Calculated properties

[r²SCAN] tetragonal stannic oxide (SnO2) in P4_2/mnm, #136, rutile structure, shear on the (001) plane in the [010] direction, remaining stresses relaxed to zero: minimum eigenvalue of the acoustic tensor at 35% shear strain = 1.4 GPa
[r²SCAN] hexagonal Au1 Sn1 in P6_3/mmc, #194, NiAs-type phase, under pure shear stress on (10-10) along [-12-10] (remark: past the first instability in r2SCAN): minimum eigenvalue of the acoustic tensor at 31.5% shear strain = 1.1 GPa
[r²SCAN] cubic trimolybdenum silicide (Mo3Si) in Pm-3n, #223, structure type Cr3Si, tensile axis ∥ [111], other σ_ij = 0: smallest Christoffel matrix eigenvalue ρv² over all directions at 17.5% tensile strain = 33.7 GPa
[r²SCAN] cubic scandium mononitride (ScN) in Fm-3m, #225, [111] tensile deformation with full transverse and shear relaxation (remark: past the first instability in r2SCAN): smallest Christoffel matrix eigenvalue ρv² over all directions at 10% tensile strain = 65.4 GPa, smallest Christoffel matrix eigenvalue ρv² over all directions at 12.5% tensile strain = 43.6 GPa, smallest Christoffel matrix eigenvalue ρv² over all directions at 20% tensile strain = -15.6 GPa, smallest Christoffel matrix eigenvalue ρv² over all directions at 32.5% tensile strain = -89.8 GPa
[r²SCAN] rhombohedral gallia (Ga2O3) in R-3c, #167, corundum lattice, sheared along [-1100] on the (0001) plane, remaining stresses kept at zero (remark: past the first instability in r2SCAN): minimum eigenvalue of the acoustic tensor at 17.5% shear strain = -416.8 GPa, minimum eigenvalue of the acoustic tensor at 21% shear strain = -10.5 GPa
[r²SCAN] cubic cobalt monoaluminide (CoAl) in Pm-3m, #221, [221] tensile deformation with full transverse and shear relaxation (remark: run without spin, though a magnetic state lies lower at the highest stress): smallest Christoffel matrix eigenvalue ρv² over all directions at 12.5% tensile strain = 17.9 GPa, smallest Christoffel matrix eigenvalue ρv² over all directions at 15% tensile strain = 7.6 GPa